Computed values

formula  space group  system  functional  remark  result
Al/Cu-terminated θ-CuAl2(101) with adsorbed cyclo[CCHCHCHCH]  -  -  rev-vdW-DF2  this method missed its lab check  formation energy (against CH4(g) and H2(g)) 5.74 eV
H interstitial near the SiO2–Ge(001) interface  -  7.2 Å on the Ge side of interface 2, coordinated by 2 Ge at charge +1 and by 1 Ge at charge -1  HISS  one site in one model; the same calculation in HSE06 missed its lab check  effective correlation energy U (charge 0) -0.11 eV
gaseous BCl2(NMe2)  -  name: dichloro(dimethylamino)borane  G0W0@ωB97X-D3(BJ)//ωB97X-D3(BJ)  -  binding energy of occupied level 7 (counted from the highest, with levels of like energy grouped) 14.0 eV; binding energy of occupied level 8 (counted from the highest, with levels of like energy grouped) 14.0 eV; binding energy of occupied level 9 (counted from the highest, with levels of like energy grouped) 14.6 eV; binding energy of occupied level 10 (counted from the highest, with levels of like energy grouped) 16.0 eV; binding energy of occupied level 11 (counted from the highest, with levels of like energy grouped) 16.3 eV; binding energy of occupied level 12 (counted from the highest, with levels of like energy grouped) 16.4 eV
pristine Co(0001)  -  C atom (in C6H14N; bonded to H, N and 2 C; one of 2 alike) of the adsorbed product of the step SiH3(NiPr2) → SiH3* + NiPr2*, areal coverage of 1.19 per square nanometer  PBEsol ΔSCF on r2SCAN+rVV10 geometries  its lab check passed, but had no case like this; the product may have lower forms  core-level C 1s binding energy (from the Fermi level, calibrated to one measured line) 285.24 eV
amorphous InGaZnO_x (In/Ga/Zn molar ratio 2/1/2)  -  Ga atom (bonded to 4 O; 3.34 Å from the defect) at an O vacancy holding one H (charge -1; as H on metal; the missing O was bonded to 3 In and 1 Ga; nearest metals Ga at 1.8 Å, In at 2.2 Å, In at 2.4 Å, In at 2.5 Å and Ga at 3.4 Å)  LAK on r2SCAN geometries  such values missed their lab check; a learned potential made the glass; it may ionize in a larger cell; metals trap two of the electrons, and in HSE06 such forms are almost never as stable as charge +1  quadrupole coupling C_Q of ⁷¹Ga -18.4 MHz
SiO2(101) (α-cristobalite, single SiOH: 4.9 nm⁻²)  -  Cl atom (in Cl2HOV; bonded to V; one of 2 alike) of the adsorbed product of the step O-VCl3* + H2O + H2O → O-VCl2(OH)* + HCl + H2O (earlier: VCl4 binds at O-H and loses Cl as HCl), areal coverage of 0.61 per square nanometer  PBEsol ΔSCF on r2SCAN+rVV10 geometries  not checked against measurements; the product may have lower forms  core-level Cl 2p3/2 binding-energy shift (relative to Cl bonded to H in gaseous HCl) -2.87 eV
gas-phase dissociative electron attachment e⁻ + TeMePh → TeMe⁻ + Ph  -  -  CCSD(T)//ωB97X-D3(BJ)  not checked against measurements  thermochemical threshold energy at 0 K 1.03 eV
wurtzite ZnO  P63mc  vacancy on O's site, charge +2  PBEsol (partly with r2SCAN force constants) + T-matrix  not checked against measurements; the defect's scattering is probably a little low; a charged defect's resonance can depend on the cell's size; a lower structure may have been missed; this charge state may not be the stable one  lowest resonant phonon-scattering frequency (sharp or broad, from the scattering phase shifts) 2.2 THz
a-Ga-Zn-O (cation ratio Ga:Zn = 5:1)  -  H atom (of a hydroxyl; nearest O at 1.001 and 1.61 Å; its O has Ga at 1.90 Å (which has 4 O), Ga at 2.01 Å (5 O)) at interstitial H (charge -1; as a hydroxyl; nearest metals Ga at 2.3 Å, Ga at 2.4 Å, Ga at 2.6 Å, Zn at 2.7 Å and Ga at 3.1 Å)  HSE06 on r2SCAN geometries  such values missed their lab check, which had only other elements; a learned potential made the glass; metals trap two of the electrons  quadrupole coupling C_Q of ²H 0.186 MHz; field-gradient asymmetry η 0.10
amorphous InGaZnO_x (In/Ga/Zn molar ratio 1/4/1)  -  Zn atom (bonded to 5 O and 1 H; to 5 O without the defect; 1.91 Å from the defect) at interstitial H (charge -1; as H on metal; nearest metals Ga at 1.7 Å, Zn at 1.9 Å, Ga at 2.5 Å, Ga at 2.6 Å and Ga at 3.2 Å)  LAK on r2SCAN geometries  such values missed their lab check; a learned potential made the glass; usually not the lowest form at this charge  quadrupole coupling C_Q of ⁶⁷Zn 9.5 MHz
a-In-Ga-O (cation ratio In:Ga = 1:5)  -  O atom (bonded to 3 Ga; 2.83 Å from the defect) at an O vacancy with one H 2.8 Å away (charge -1; as H on metal; the missing O was bonded to 3 Ga; the metals nearest to the vacant site are Ga at 1.5 Å, Ga at 1.7 Å, Ga at 2.2 Å, Ga at 3.2 Å and Ga at 3.3 Å)  r²SCAN  not checked against measurements; a learned potential made the glass; metals trap two of the electrons, and in HSE06 such forms are almost never as stable as charge +1; without the cell's charged background, about 0.2 eV higher per unit of positive charge; with the core hole its sign may differ  initial-state O 1s binding-energy shift (relative to its element's mean in the defect-free film) -0.12 eV; initial-state O 1s binding-energy shift (relative to the same atom without the defect) 0.10 eV
bare Mo(110)  -  band of the symmetric Mo-N stretch of NH2 bonded to two Mo (one mode per cell) at the reacting site after the step NH3 → NH2* + H* (NH3 dissociates at a bond to H), 1.1 nm² cell  rev-vdW-DF2  the product may have lower forms  mean length of the stretching bonds 2.172 Å
the reaction Ru(acac)3* → Ru(CH3C(O)CC(CH3)O)(acac)2* + H* on Al-terminated RuAl(100) precovered with 11.2 H per nm²  -  1.61 nm² cell, acac: acetylacetonate  r2SCAN+rVV10//rev-vdW-DF2  the same calculation in rev-vdW-DF2 missed its lab check on clean surfaces' barriers; the barrier may be far too high, as the path may not begin at the reactant's lowest pose  activation barrier from the adsorbed reactant 2.37 eV
extra Sr atom in organosilicate glass (SiCOH) with one methyl group to three Si  -  in charge state +2, mean value across supercells  r2SCAN+rVV10 on r2SCAN geometries  not checked against measurements; the glass is a bond-switching model  barrier to migrate 10 Å from its lowest site 1.25 eV
InAl3As4  P-43m  Co-for-Al substitution, atomically ordered alloy  HSE  this method missed its lab check on levels  emission width at 300 K (electron capture at charge 0) 0.21 eV
a single Co adatom on graphene under 3% of biaxial tension  -  -  transition-state theory on rev-vdW-DF2 with r2SCAN+rVV10's prefactor  the same calculation in r2SCAN+rVV10 missed its lab check on barriers  rate per path of hopping in the easiest direction (25 °C) 57000 s⁻¹; rate per path of hopping in the easiest direction (100 °C) 2.7e+06 s⁻¹; rate per path of hopping in the easiest direction (250 °C) 2.2e+08 s⁻¹; rate per path of hopping in the easiest direction (400 °C) 2.6e+09 s⁻¹
the reaction Hf(NH)I3* → HfNI3* + H* on Hf/N-terminated HfN(100)  -  -  optB88-vdW//rev-vdW-DF2  the same calculation in rev-vdW-DF2 missed its lab check  activation barrier from the adsorbed reactant 1.76 eV
CoSi  P213  N at an interstitial site, N absorbed from N2 gas into its preferred site, coordinated to 2 Si and 3 Co  RPBE on rescaled r2SCAN geometries  not checked against measurements  solution energy (without zero-point energy) 3.10 eV; solution energy (with zero-point energy from r2SCAN) 3.15 eV
Ta2C  P-3m1  vacancy-mediated migration of Au, at a Ta lattice site with a paired Ta vacancy, rich limits bounded by the pure elements or by spontaneously forming vacancies, no competing compounds included  optB86b-vdW on r2SCAN geometries  the same calculation in r2SCAN missed its lab check; diffusion in real samples may be far faster  activation energy of diffusion with equilibrium vacancies (Ta-rich) 7.41 eV; activation energy of diffusion with equilibrium vacancies (C-rich) 6.41 eV
wurtzite AlN  -  Sb-for-N substitution, net magnetization 3 μB (q = +3), 2 μB (q = +2)  DD-r2SCAN  the spin is unsure; such values missed their lab check  emission width at 0 K (electron capture at charge +3) 0.51 eV; emission width at 0 K (hole capture at charge +2) 0.48 eV
β-Si3N4(0001) with Cl and NH coverages of 6.0 and 6.0 nm⁻²  -  etch step (*N)SiCl3 + HCl(g) → *NH + SiCl4(g) (HCl breaking the last Si-N back bond; once the site has reacted with 2 HCl), A_cell = 1.50 nm²  HSE06-D3(BJ)//r2SCAN+rVV10  not checked against measurements; includes the strain of a crowded layer  adsorption energy before reaction (negative if bound) -0.19 eV; reaction energy (from the separated reactants to the separated products) -0.91 eV; reaction energy (from the separated reactants to the adsorbed products, before desorption) -1.46 eV; desorption energy of the gaseous product 0.55 eV
Si diffusion along the Σ13 (31-40)[0001] symmetric tilt grain boundary in hcp Ru  -  -  GGA-PBEsol  the same calculation in r2SCAN missed its lab check  segregation energy from its most stable site in bulk Ru (negative if bound) -1.47 eV
reaction TiCpCl3* → TiCpCl2* + Cl* on Al-terminated γ-TiAl(110) precovered with 7.3 CH3 per nm²  -  slab cell with a surface area of 1.37 nm²  harmonic transition-state theory on optB88-vdW//rev-vdW-DF2  the same calculation in rev-vdW-DF2 missed its lab check on clean surfaces' barriers; the surface itself rearranges; the layer rearranges into a lower form than its reference; counts from the reactant's rearranged layer; may be too fast, as any rise to the separated fragments isn't counted  log10 of the forward rate constant in s⁻¹ (200 °C) -0.6; log10 of the forward rate constant in s⁻¹ (300 °C) 1.5; log10 of the forward rate constant in s⁻¹ (400 °C) 3.1
InGaZnO4 (space group R3m) doped with 1.4×10²¹ cm⁻³ Br on 2.78% of the O sites  -  Ga and Zn on distinct layers, neutral supercell dopants, site coordinated by 1 Ga + 3 Zn, host r2SCAN lattice constants, m site symmetry, SOC neglected  TASK on r2SCAN geometries  not checked against measurements  Fermi level above the conduction band edge 1.258 eV
AuAl2  Fm-3m  Mn on Al's site, rich limits set by the pure elements or spontaneous vacancies, ignoring other compounds  RPBE on r2SCAN geometries  not checked against measurements  solution energy (Au-rich, Mn from bulk Mn) 0.21 eV; solution energy (Al-rich, Mn from bulk Mn) 0.84 eV
amorphous InGaZnO_x (In/Ga/Zn molar ratio 2/1/3)  -  O atom (bonded to 4 Zn; to 1 In and 3 Zn without the defect; 2.17 Å from the defect) at an O vacancy (charge +2; the missing O was bonded to 1 In and 3 Zn; nearest metals Zn at 1.9 Å, Zn at 2.1 Å, In at 2.5 Å, Zn at 2.6 Å and Zn at 3.1 Å)  r²SCAN  such values missed their lab check; a learned potential made the glass  quadrupole coupling C_Q of ¹⁷O 3.19 MHz; field-gradient asymmetry η 0.67
wurtzite GaN  P63mc  pair made of an Al-for-Ga substitution and Li at an interstitial site, charge +1, atom: N with 1 Al at 1.92 Å, 1 Li at 1.97 Å and 3 Ga at 2.00 to 2.02 Å, 1.9 Å from the defect  PBEsol ΔSCF on r2SCAN geometries  such values missed their lab check  core-level N 1s binding-energy shift (relative to the perfect crystal) 0.49 eV
gas-phase reaction Mo(CO)5(pyridine) + e⁻ → Mo(CO)5⁻ + pyridine⁺ + e⁻  -  py: pyridine  B2GP-PLYP-D3(BJ)//ωB97X-D3(BJ)  not checked against measurements  thermochemical threshold energy at 0 K 8.77 eV
shorted Hf0.5Zr0.5O2-based FeCAP (Pca21 phase, (001) orientation) with Ni(001) electrodes  -  4 cation monolayers, chemically ordered, fcc Ni epitaxially strained to the ferroelectric, atomically sharp interfaces, monodomain, P referenced to the Fm-3m fluorite phase, layers counted along P  r2SCAN+rVV10  not checked against measurements  mean cation Bader charge in cation plane 1 2.58 e; mean cation Bader charge in cation plane 2 2.67 e; mean cation Bader charge in cation plane 3 2.67 e; mean cation Bader charge in cation plane 4 2.41 e
pristine Pt(111)  -  surface Pt atom (bonded to 9 Pt, and to C of the adsorbate; 0.2 Å above the adsorbate-free surface's top heavy atom) beside intact adsorbed pyridine, areal coverage of 0.94 per square nanometer  r2SCAN on r2SCAN+rVV10 geometries  -  Bader charge of Pt (ground state) 0.03 e; Bader charge of Pt (with the core hole, counting its charge) 0.08 e
AlSb  F-43m  cleavage on the (111) plane, cut between atomic planes 2.67 Å apart, with Al outermost on one side and Sb on the other  r²SCAN  not checked against measurements  peak traction (in rigid separation) 13.1 GPa; opening at the peak traction 0.66 Å
α-Ga2O3 (R-3c) with 1.56 at.% of the Ga sublattice occupied by Nb (6.5×10^20 cm^-3)  -  neutral dopants arranged periodically, fixed undoped r2SCAN cell, without spin-orbit interaction  LAK on r2SCAN geometries  not checked against measurements; dopant states pin the Fermi level, so the carrier count is an estimate  mean energy of the lowest majority-spin Nb d level in the conduction band (above the valence band edge) 3.97 eV; bottom of the lowest majority-spin Nb d level in the conduction band (above the valence band edge) 3.97 eV; top of the lowest majority-spin Nb d level in the conduction band (above the valence band edge) 3.97 eV; filling of the lowest majority-spin Nb d level in the conduction band 96 %; share on Nb of the lowest majority-spin Nb d level in the conduction band 80 %